Simulation summary

SiO<sub>2</sub>(101) surface (α-cristobalite) bearing 4.9 OH/nm² as single silanols, reaction O-WCl3(OH)* + H2O → O-WCl2(OH)2* + HCl (co-reactant's ligand exchange; following O-H* + WCl5 → O-WCl4* + HCl and then O-WCl4* + H2O → O-WCl3(OH)* + HCl; the grafted W is bonded to one O and one OH of the surface), 1.63 nm² cell
functional: r2SCAN+rVV10
length of the new W-O bond in the product: 1.94 Å
length of the new H-O bond in the product: 0.97 Å